Computed values

We ran r2SCAN on r2SCAN+rVV10 geometries on an O atom (in C9H21O3Ti; bonded to C and Ti) of the adsorbed product of the step Ti(OiPr)4 → Ti(OiPr)3* + OiPr* on clean (-111) face of HfO<sub>2</sub> in the monoclinic phase (adsorbed at an areal density of 0.76/nm²) (remark: the product may have lower forms) and found that its Bader effective charge of oxygen in the ground state is -1.12 e, its Bader charge of O with the core hole (hole charge included) is -0.69 e and its Bader electron gain ΔN of the adsorbate in response to core ionization (overestimates the transferred charge) is 0.27.